Crystal, Case, Method, Deformation energy of the surface [eV], Deformation energy of the adsorbate [eV], Interaction energy of the deformed adsorbate and surface [eV], Nonlocal dispersion term of the adsorption energy [eV]
"C2H6/Si(111):Cl, with each top-layer Si bonded to a single Cl", "molecular adsorbate, areal density 0.87 nm⁻²", r2SCAN+rVV10, 0.00, 0.00, -0.16, -0.12